Computed values

Crystal & Space group & System & Theory & Remark & Result \\
\hline
CaZnC2O6 & R-3 & - & PW91 & - & calculated largest energy gap near the Fermi level 4.103 eV; calculated ε(lowest unoccupied) − ε(highest occupied) 4.103 eV \\
Fe3Co2 & R-3m & (0001) surface, 8.2 Å film & DFT (PBE) & - & electron work function 4.33 eV \\
Nb$_{5}$CN$_{4}$ & I4/m & (110)-oriented surface, 14.8 Å thick film & DFT (PBEsol) & - & electron work function 3.29 eV \\
B2 TiRu & Pm-3m & neutral Ti vacancy, 32-atom cell, Ti-rich & PET-MAD-S 1.6 (machine-learned potential) & - & formation energy 3.85 eV \\
barium hydride chloride & - & slab model of the (100) surface, t ≈ 9 Å, outermost Ba atoms replaced with Ca & DFT (PBEsol) & - & calculated lowest direct bandgap 3.868 eV \\
In$_{2}$GaAl$_{3}$N$_{6}$ & P3m1 & germanium at the aluminum position (site 2 of 3), 1 out of 9 & DFT-LDA & doubtful: it includes the strain energy of another functional's geometry & ΔE$_{sub}$ 3.45 eV \\
NbBiTe4 & Imma, No. 74 & - & MS2 & doubtful: it includes the strain energy of another functional's geometry & heat of formation -0.23 eV/atom \\
GeAsSe & - & 2D sheet & HSE06@PBE & - & ionization potential 6.18 eV \\
Si$_{8}$C$_{5}$Ge$_{3}$ & P$\bar{4}$ & - & DFT (PBEsol) & - & calculated ε(lowest unoccupied) − ε(highest occupied) 0.106 eV \\
HfTiS$_{4}$ & C2/c & 2D sheet, 1 layer thick & r2SCAN meta-GGA & - & ionization potential 6.41 eV \\
ZnCdGaAl$_{3}$O$_{8}$ & R3m & neutral aluminum monovacancy, relative to the pure elements, supercell of 28 atoms & r2SCAN meta-GGA & - & formation energy 12.13 eV \\
AuCuSn$_{2}$ & - & slab model of the (10$\bar{1}$0) surface, t ≈ 7 Å, outermost Sn atoms replaced with Ga & DFT (PBE) & - & electron work function 4.15 eV \\
zinc thiogallate & I$\bar{4}$2m & (101)-oriented surface, 9.3 Å thick film & DFT (PBEsol) & - & ionization potential 6.28 eV \\
BiSbTe3 & P2/m & - & PBE+D3(BJ) & - & average interlayer distance d 10.17 angstrom \\
ScHfCu2 & P4/mmm & - & r2SCAN meta-GGA & - & calculated band gap 0.00 eV \\
WMoN2 & P63/mmc & under +0.75% of biaxial strain in the (0001) plane (on the ordered crystal's own axes) & AM05 & - & electronic density of states near the Fermi level (within about 0.4 eV) 0.424 states/eV per atom \\
TiPtSiGe & Pmn2$_{1}$ & - & PET-OMAD-S (machine-learned potential) & - & heat of formation -0.59 eV/atom \\
MgIn2 & C2/m & (010) surface, 6.5 Å film & DFT (PBEsol) & - & surface formation energy 0.65 J/m^2 \\
MnZn & Pm$\bar{3}$m & (110)-oriented surface, 17.0 Å thick film & WC & not the ground state & magnetic moment 1.56 μB per atom \\
Mg$_{3}$Cd & Pm$\bar{3}$m & (111)-oriented surface, 12.5 Å thick film & DFT (PBE) & - & electron work function 3.86 eV \\
HgZnSTe & R3m & N substituting for S (next to 4 Hg), 1 in 8 & DFT (PBE) & doubtful: the moment doesn't fit the electron count, so bands are partly filled on this k-mesh & calculated ε(lowest unoccupied) − ε(highest occupied) 0.000 eV \\
Janus SnSSe & P3m1 & arsenic at the sulfur position, 1 out of 9 & r2SCAN+D3(BJ) & doubtful: it includes the strain energy of another functional's geometry & ΔE$_{sub}$ 2.00 eV \\
titanium orthosilicate & Pmn2$_{1}$ & (100)-oriented surface, 8.4 Å thick film & DFT (PBEsol) & - & surface formation energy 1.51 J/m^2 \\
Hf2Ti3N5 & I4/mmm & O substituting for N (next to 1 Hf and 5 Ti), 20% O & DFT (PBE) & - & electronic density of states near the Fermi level (within about 0.4 eV) 0.417 states/eV per atom \\